DFT results

r2SCAN+rVV10 gives a surface O atom (bonded to Ti, and to Hf of the adsorbate; accepting an H bond from O; 0.2 Å above the adsorbate-free surface's top heavy atom) beside reacted HfCp(NMe2)3 (turned into C11H24HfN3 (with H from the slab, on O)) on hydroxylated anatase TiO2 (001) facet with 4.7 singly coordinated OH groups per nm² (0.78 nm⁻² coverage) (remark: the real surface's full reconstruction is left out; other products may be lower) a bond length O-Ti of 1.76 Å, a bond length O-Hf (to the adsorbate) of 2.33 Å and a hydrogen-bond length from H to its acceptor (accepted from O) of 1.66 Å.